DFT results

When a neutral V vacancy (next to 4 Pd and 10 V) in V7Pd (space group I4/mmm) (32-atom cell, V-rich) is calculated with DFT-r2SCAN, the defect formation energy is 2.38 eV.

When a neutral oxygen vacancy (next to 2 Sc) in barium scandium zirconium oxide Ba3Sc2ZrO9 (space group P-3m1, No. 164) (30-atom cell, from the pure elements) is calculated with OFR2 (remark: doubtful: it includes the strain energy of another functional's geometry), the defect formation energy is 0.03 eV.

When a neutral yttrium-on-copper antisite defect in yttrium copper oxide Y3CuO (space group Cmcm, No. 63) (30-atom cell, from the pure elements) is calculated with DFT-PBEsol, the defect formation energy is 2.15 eV.

When a neutral Ir vacancy in IrGe2 (space group Fm-3m) (24-atom cell, Ge-rich) is calculated with LAK (remark: doubtful: it includes the strain energy of another functional's geometry), the defect formation energy is 1.43 eV.

We ran DFT-PBEsol on a neutral zinc vacancy in intermetallic LaZnGa3 (space group P-1, No. 2) (30-atom cell, from the pure elements) and found that its defect formation energy is 0.62 eV.

We ran rVV10 on a neutral antimony vacancy in Bi2Sb2Se3Te3 (space group C2/m, No. 12) (30-atom cell, from the pure elements) (remark: doubtful) and found that its defect formation energy is 2.30 eV.

When a neutral scandium vacancy (15-fold site) in intermetallic Sc5Sn3 (space group P63/mcm, No. 193) (32-atom cell, Sn-rich) is calculated with PET-MAD-S 1.6 (machine-learned potential), the defect formation energy is 1.36 eV.

We ran DFT-r2SCAN on a neutral phosphorus-on-iridium antisite defect in La2RuIrP2O2 (space group P-4m2, No. 115) (32-atom cell, from the pure elements) and found that its defect formation energy is 3.24 eV.

We ran N12 on a neutral La-on-In antisite in La3Rh2CuIn3 (space group P31m) (27-atom cell, from the pure elements) (remark: doubtful: it includes the strain energy of another functional's geometry) and found that its defect formation energy is 0.75 eV.

When a neutral barium vacancy (14-fold site) in intermetallic Ba4SrGaAl5 (space group P-6m2, No. 187) (33-atom cell, from the pure elements) is calculated with DFT-r2SCAN, the defect formation energy is 1.57 eV.

When a neutral indium vacancy in intermetallic CaMgIn (space group I4/mmm, No. 139) (30-atom cell, from the pure elements) is calculated with MACE-MPA-0 (machine-learned potential), the defect formation energy is 1.13 eV.

We ran r²SCAN+rVV10 on a neutral H interstitial in MoMnCo2 (space group P4/mmm) (32-atom cell, from the pure elements) (remark: doubtful: it includes the strain energy of another functional's geometry) and found that its defect formation energy is 0.02 eV.

When a neutral hydrogen interstitial defect in nickel germanide NiGe2 (space group Fm-3m, No. 225) (24-atom cell, Ge-rich) is calculated with DFT-PBEsol, the defect formation energy is 1.03 eV.

We ran DFT-PBEsol on a neutral tellurium vacancy (site 7 of 9) in a sheet of Hf4ZrSTe9 (30-atom cell, from the pure elements) and found that its defect formation energy is 2.57 eV.

When a neutral palladium vacancy (site 3 of 4) in intermetallic Ca2MnPd9 (space group P4/mmm, No. 123) (24-atom cell, from the pure elements) is calculated with PET-OMat-S (machine-learned potential), the defect formation energy is 0.98 eV.

When a neutral molybdenum vacancy (site 1 of 2) in tantalum tungsten molybdenum nitride TaW3Mo2N6 (space group Cm, No. 8) (36-atom cell, from the pure elements) is calculated with BEEF-vdW (remark: doubtful: it includes the strain energy of another functional's geometry), the defect formation energy is -2.28 eV.

We ran r²SCAN+SOC on a neutral native gallium interstitial in intermetallic SrAg2InGa (space group Imm2, No. 44) (25-atom cell, from the pure elements) (remark: doubtful: it includes the strain energy of another functional's geometry) and found that its defect formation energy is 0.80 eV.

When a neutral Hg vacancy in HgZnSTe (space group I212121) (32-atom cell, from the pure elements) is calculated with GAM (remark: doubtful: it includes the strain energy of another functional's geometry), the defect formation energy is 0.40 eV.

We ran PET-OMat-S (machine-learned potential) on a neutral tantalum-on-niobium antisite defect in Ta3NbC2N2 (space group P-6m2, No. 187) (32-atom cell, from the pure elements) and found that its defect formation energy is -0.19 eV.

When a neutral molybdenum vacancy (site 1 of 4) in Mo4S3Se3Te2 (space group Cm, No. 8) (24-atom cell, from the pure elements) is calculated with HSE06+D3(BJ) (remark: doubtful: it includes the strain energy of another functional's geometry), the defect formation energy is 6.23 eV.

When a neutral nitrogen vacancy in AlB3N4 (space group P-43m, No. 215) (64-atom cell, from the pure elements) is calculated with N12, the defect formation energy is 4.51 eV.

We ran DFT-r2SCAN on a neutral hafnium vacancy (next to 5 Co, 7 Cr and 4 Hf) in intermetallic HfCrCo (space group Amm2, No. 38) (36-atom cell, from the pure elements) and found that its defect formation energy is 3.61 eV.

When a neutral mercury-on-tellurium antisite defect in Cd2Hg2S3Te (space group Pm, No. 6) (32-atom cell, from the pure elements) is calculated with DFT-HSE06 (remark: doubtful: it includes the strain energy of another functional's geometry), the defect formation energy is 1.54 eV.

We ran PET-OMAD-S (machine-learned potential) on a neutral Li interstitial in Ba3Sc2O7 (space group I4/mmm) (60-atom cell, from the pure elements) and found that its defect formation energy is -2.18 eV.

We ran DFT-PBEsol on a neutral indium vacancy in In2TeS4 (space group I4/m, No. 87) (28-atom cell, from the pure elements) and found that its defect formation energy is 3.58 eV.

We ran MS0 on a neutral tellurium-on-titanium antisite defect (7-fold site) in titanium telluride Ti2Te3 (space group R-3, No. 148) (30-atom cell, Te-rich) (remark: doubtful: it includes the strain energy of another functional's geometry) and found that its defect formation energy is 1.80 eV.

When a neutral chromium-on-niobium antisite defect in intermetallic Nb2CrFe3 (space group R-3m, No. 166) (24-atom cell, from the pure elements) is calculated with PET-OMat-S (machine-learned potential), the defect formation energy is 0.83 eV.

When a neutral lanthanum vacancy in lanthanum yttrium oxide La2YO3 (space group P-3m1, No. 164) (24-atom cell, from the pure elements) is calculated with DFT-r2SCAN, the defect formation energy is 1.34 eV.

We ran DFT-HSE06 on a neutral ruthenium-on-vanadium antisite defect (next to 8 V) in intermetallic V7Ru (space group Im-3m, No. 229) (32-atom cell, Ru-rich) (remark: doubtful: it includes the strain energy of another functional's geometry) and found that its defect formation energy is -2.03 eV.

When a neutral oxygen vacancy (site 5 of 7) in magnesium cadmium zinc oxide MgCd2Zn4O7 (space group Cm, No. 8) (42-atom cell, from the pure elements) is calculated with DFT-HSE06 (remark: doubtful: it includes the strain energy of another functional's geometry), the defect formation energy is 3.75 eV.

When a neutral iron vacancy (10-fold site) in Fe3GeTe2 (space group P63/mmc, No. 194) (36-atom cell, from the pure elements) is calculated with N12 (remark: doubtful: it includes the strain energy of another functional's geometry), the defect formation energy is 0.88 eV.

When a neutral Ti vacancy (11-fold site) in Ti6AuAs2 (space group P31m) (27-atom cell, from the pure elements) is calculated with rev-vdW-DF2 (remark: doubtful: it includes the strain energy of another functional's geometry), the defect formation energy is 1.44 eV.